* LiBa₄W₂N₇ (space group P2/c): r²SCAN b-axis electron effective mass 0.75 m₀, m_e* along c 1.1 m₀, effective electron mass along a* 31 m₀
* CsLiZrCl6 (space group P-31c): r²SCAN+rVV10 effective mass of conduction electrons within the a–b plane 23 m₀, m_e* along c 19 m₀
* Hf2ON2 (space group P1): r²SCAN m_e* (18° from [101]) 0.64 m₀, effective electron mass at 22° to the a direction 0.67 m₀, m_e* at 17° from the (010) plane normal 0.73 m₀
* C₄H₆O₂S₂ (space group P1̄): r²SCAN+rVV10 m_e* (13° from [11̄0]) 3.2 m₀, effective mass m_n* for electrons 13° away from the c axis 12 m₀, m_e* (10° from [110]) 36 m₀
* KSrAs (space group Pnma): r²SCAN+rVV10 a-axis electron effective mass 0.19 m₀, b-axis electron effective mass 0.25 m₀, m_e* along c 0.28 m₀
* CsNa₂CrO₄ (space group I4̄2m): r²SCAN+U effective mass of conduction electrons within the a–b plane 6.5 m₀, m_e* along c 3.5 m₀
* C₁₆H₁₆N₂O₄ (space group P1̄): r²SCAN+rVV10 m_e* at 20° from the (010) plane normal 1.8 m₀, effective electron mass at 16° to the a direction 2.4 m₀, electron effective mass in a direction tilted 11 degrees from the perpendicular to the ab plane 5.3 m₀
* LiNbO3-type MgSnO₃: r²SCAN effective mass of conduction electrons within the a–b plane 0.34 m₀, m_e* along c 0.32 m₀
* ilmenite-type NaNbO3 (space group R-3): r²SCAN effective mass of conduction electrons within the a–b plane 1.6 m₀, m_e* along c 17 m₀
* TeSe₂ (space group P2₁): r²SCAN+rVV10 b-axis electron effective mass 0.37 m₀, effective electron mass at 8° to the a direction 0.50 m₀, electron effective mass in a direction tilted 8 degrees from the perpendicular to the ab plane 0.68 m₀
* C₁₄H₁₈Cl₂N₂O₂ (space group P1̄): r²SCAN+rVV10 effective electron mass at 6° to the a direction 2.0 m₀, electron effective mass m_e* (3° off the b-axis) 4.2 m₀, electron effective mass in a direction tilted 4 degrees from the perpendicular to the ab plane 14 m₀
* BiCrF5 (space group C2/c): r²SCAN+U effective electron mass along a* 0.87 m₀, m_e* along c 4.3 m₀, b-axis electron effective mass 7.3 m₀
* AgBiW₂O₈ (space group C2/m): r²SCAN effective electron mass along a* 1.3 m₀, b-axis electron effective mass 2.5 m₀, m_e* along c 2.7 m₀
* LaY₃Ti₄O₁₂ (space group Pm): r²SCAN+U effective mass of electrons at an angle of 19° to the normal of the (100) plane 2.0 m₀, effective mass m_n* for electrons 19° away from the c axis 3.9 m₀, b-axis electron effective mass 4.4 m₀
* Ca3AsBr2Cl (space group P4/mmm): r²SCAN+rVV10 effective mass of conduction electrons within the a–b plane 0.61 m₀, m_e* along c 0.33 m₀
* BaZrS₃ (space group Cc): r²SCAN+rVV10 electron effective mass in a direction tilted 13 degrees from the perpendicular to the ab plane 0.24 m₀, b-axis electron effective mass 0.34 m₀, effective electron mass at 13° to the a direction 0.61 m₀
* BaNb₂N₄ (space group Cc): r²SCAN b-axis electron effective mass 1.3 m₀, effective mass of electrons at an angle of 13° to the normal of the (100) plane 1.6 m₀, effective mass m_n* for electrons 13° away from the c axis 4.0 m₀
* Cs₂Sc₂NpTe₆ (space group C2/m): r²SCAN+rVV10 a-axis electron effective mass 2.3 m₀, b-axis electron effective mass 3.0 m₀
* NaBiWMoO₈ (space group I4̄): r²SCAN effective mass of conduction electrons within the a–b plane 2.6 m₀, m_e* along c 2.2 m₀
* Y2CoPdO6 (space group P21/c): r²SCAN+U b-axis electron effective mass 2.3 m₀, out-of-plane (⊥ ab) electron effective mass m* 3.8 m₀, a-axis electron effective mass 12 m₀
* Ba₂Pb₂YCu₃O₈ (space group P222₁): r²SCAN m_e* along c 0.67 m₀, a-axis electron effective mass 0.68 m₀, b-axis electron effective mass 5.3 m₀
* TbYO2(OH)2 (space group Pm): r²SCAN b-axis electron effective mass 0.41 m₀, effective mass of electrons at an angle of 8° to the normal of the (100) plane 0.51 m₀, effective mass m_n* for electrons 8° away from the c axis 0.60 m₀
* C₆H₆S₆ (space group P2₁/c): r²SCAN+rVV10 b-axis electron effective mass 0.82 m₀, effective mass m_n* for electrons 10° away from the c axis 3.3 m₀, effective mass of electrons at an angle of 10° to the normal of the (100) plane 4.2 m₀
* SrPtV₂O₈ (space group P3̄m1): r²SCAN effective mass of conduction electrons within the a–b plane 1.9 m₀
* Cd₂P₂Se₆ (space group C2/m): r²SCAN+rVV10 electron effective mass in a direction tilted 4 degrees from the perpendicular to the ab plane 0.66 m₀, m_e* perpendicular to that axis 0.17 m₀
* MgFeGa4O8 (space group Cm): r²SCAN+U electron effective mass in a direction tilted 6 degrees from the perpendicular to the ab plane 0.27 m₀, m_e* perpendicular to that axis 0.28 m₀
* Tl₂Hg₃Te₄ (space group C2/c): r²SCAN+rVV10 effective mass of electrons at an angle of 14° to the normal of the (100) plane 0.12 m₀, b-axis electron effective mass 0.16 m₀, effective mass m_n* for electrons 14° away from the c axis 0.19 m₀
* C₁₄H₁₄CdCl₂N₂O₄ (space group P1̄): r²SCAN+rVV10 electron effective mass m_e* (17° off the b-axis) 2.7 m₀, m_e* (24° from [11̄1̄]) 4.9 m₀, m_e* (28° from [111]) 8.5 m₀
* Ba₂AlAsSe₅ (space group Pnma): r²SCAN+rVV10 b-axis electron effective mass 0.58 m₀, m_e* along c 1.3 m₀, a-axis electron effective mass 1.8 m₀
* LiGaSnO₄ (space group Imma): r²SCAN a-axis electron effective mass 0.33 m₀, m_e* along c 0.35 m₀, b-axis electron effective mass 0.37 m₀
* Na2MgNpSe4 (space group P2/m): r²SCAN b-axis electron effective mass 3.5 m₀, effective mass m_n* for electrons 2° away from the c axis 13 m₀
* CaUO3 (space group Pmma): r²SCAN+U a-axis electron effective mass 0.74 m₀, b-axis electron effective mass 1.1 m₀, m_e* along c 1.4 m₀